Calculated properties

PBE+D3(BJ) gives ordered MgS0.4Se0.4Te0.2 (space group I-4m2, #119) a directionally averaged hole effective mass (harmonic mean) of 0.641 m_0.